Q: What does SG4 give for RhSn2 [I4/mcm]?
A: The average DOS within approximately ±0.4 eV of the Fermi level is 0.388 states/eV per atom.

Q: What does r2SCAN+D3(BJ) give for TaMo3Se2S4Te2 [Cm]?
A: The formation energy from the elements is -0.8 eV per atom.

Task: estimate the r2SCAN result for the neutral Zn vacancy in cubic ScHfRhZn [F-43m] (calculated in a cell of 32 atoms).
Answer: average DOS within approximately ±0.4 eV of the Fermi level 0.616 states/eV per atom

Q: What does r2SCAN give for the (010) surface of Ga5P3As2 [Cm] (5.9 Å film)?
A: The γ_surf is 0.9 J/m^2.

Task: estimate the HSE06 result for hexagonal Ti2CuAl3 [P63/mmc].
Answer: magnetic moment 0.3 Bohr magnetons per atom

Q: What does LDA give for a neutral Te-on-Se antisite (site 2 of 4) in monoclinic Pb6SnSe4Te3 [Cm] (42 atoms per supercell, pure elements as reference) (remark: doubtful: it includes the strain energy of another functional's geometry)?
A: The formation energy is 0.3 eV.

Task: estimate the PBEsol result for Pt replacing Al in CsCl-type FeAl (on 1 of 16 sublattice sites) (remark: doubtful).
Answer: net spin magnetisation per cell 9.342 μB

Q: What does r2SCAN+D3(BJ) give for rhombohedral LaFAt2 [R3m]?
A: The harmonic average of the effective mass of holes over crystal directions is 0.560 m_e.

Q: What does PBEsol give for Ba2HfZr2O8 [C2/m]?
A: The compression modulus is 111 GPa.

Task: estimate the PBEsol result for W replacing In in h-YInO3 (on 1 of 6 sublattice sites).
Answer: substitution energy E_sub 0.8 eV

Q: What does PBEsol give for the neutral O vacancy (site 3 of 8) in triclinic SrUSe2O8 [P-1] (24 atoms per supercell, pure elements as reference)?
A: The formation energy is 2.6 eV.

Q: What does LDA give for monoclinic GaAlSTe2 [Cc] (remark: doubtful: it includes the strain energy of another functional's geometry)?
A: The formation energy from the elements is -0.5 eV per atom.